Calculated properties

La5Ni2Cu5 in Cmcm | r2SCAN meta-GGA | enthalpy of formation: -0.20 eV/atom
monoclinic Rh₄SnSb₃ in Pm | r2SCAN meta-GGA | enthalpy of formation: -0.55 eV/atom
orthorhombic ordered Sc₀.₅In₀.₅N in Pmma | r2SCAN meta-GGA | enthalpy of formation: -1.00 eV/atom
monoclinic Zr₂TaTe₆ in C2/m | rev-vdW-DF2 | enthalpy of formation: -0.69 eV/atom
Pr4Ni8H in Pmm2, no spin | r2SCAN meta-GGA | enthalpy of formation: -0.21 eV/atom
trigonal Ni₃O(OH)₄ in P-3m1 | r2SCAN+U+rVV10 | enthalpy of formation: -1.16 eV/atom
Pt2Sn in Pnma | r2SCAN meta-GGA | enthalpy of formation: -0.39 eV/atom
orthorhombic K₂CuAs in Cmcm | r2SCAN meta-GGA | enthalpy of formation: -0.46 eV/atom
triclinic dicalcium phosphate in P1 | r2SCAN meta-GGA | enthalpy of formation: -2.59 eV/atom [experiment: CaHPO4 (P-1): formation enthalpy -435.2 kcal/mol (298 K)]
rhombohedral SrMg(CO₃)₂ in R-3 | r2SCAN meta-GGA | enthalpy of formation: -2.33 eV/atom
2H-LiNbSe₂ | r2SCAN meta-GGA | enthalpy of formation: -1.24 eV/atom
trigonal NpRh₃Zn₂ in P-3m1 | r2SCAN meta-GGA | enthalpy of formation: -0.58 eV/atom
monoclinic ZrTi₂O₆ in C2/m | r2SCAN meta-GGA | enthalpy of formation: -3.41 eV/atom
trigonal Mn₅Al in P-3m1 | r2SCAN meta-GGA | enthalpy of formation: -0.12 eV/atom
rhombohedral Pt₉Ag₁₇P in R3m, NSP calculation | r2SCAN meta-GGA | enthalpy of formation: -0.06 eV/atom
monoclinic La₃Ni₄Ga₇ in C2/m | r2SCAN+rVV10 | enthalpy of formation: -0.57 eV/atom
Cu8GeS6 in Pmn21 | r2SCAN+rVV10 | enthalpy of formation: -0.25 eV/atom [experiment: formation enthalpy -429 kJ/mol (298 K, EMF)]
tetragonal Zr₂Sb₂H in P-4m2 | r2SCAN meta-GGA | enthalpy of formation: -0.65 eV/atom
tetragonal Ag₂GaAlTe₄ in I-4 | r2SCAN+rVV10 | enthalpy of formation: -0.35 eV/atom
orthorhombic CaMg₂₈PdCr₂O₃₂ in Fmm2 | HSE06 hybrid DFT | enthalpy of formation: -2.64 eV/atom
tetragonal NiAl₅ in I4/mcm | r2SCAN meta-GGA | enthalpy of formation: -0.25 eV/atom
tetragonal Zr₃Cu₄Ge₆ in I4/mmm | r2SCAN meta-GGA | enthalpy of formation: -0.45 eV/atom
trigonal diniobium carbide in P-3m1 | rev-vdW-DF2 | enthalpy of formation: -0.53 eV/atom [experiment: Nb2C (β, hexagonal): formation enthalpy -195.1 kJ/mol (298 K)]
tetragonal AgZn₂AlSe₄ in I-42m | r2SCAN meta-GGA | enthalpy of formation: -0.79 eV/atom
cubic osmium in Fm-3m | r2SCAN meta-GGA | enthalpy of formation: 0.16 eV/atom
rhombohedral YTaC₂ in R-3m | r2SCAN meta-GGA | enthalpy of formation: -0.63 eV/atom
monoclinic Co₂PtNb₄Se₁₂ in C2/m | r2SCAN+rVV10 | enthalpy of formation: -0.80 eV/atom
tetragonal CePt₂In₆Sn in I4/mmm | r2SCAN+rVV10 | enthalpy of formation: -0.60 eV/atom
orthorhombic Ti₂TcSi₆ in C222 | r2SCAN meta-GGA | enthalpy of formation: -0.51 eV/atom
cubic Zr₇Pd₁₆Ga₈Bi in Fm-3m | r2SCAN meta-GGA | enthalpy of formation: -0.68 eV/atom
trigonal Zr₃TaSe₈ in P-3m1 | r2SCAN+D4 | enthalpy of formation: -1.39 eV/atom
tetragonal ordered Cd₀.₂Zn₀.₈Se in I-4 | r2SCAN+rVV10 | enthalpy of formation: -0.80 eV/atom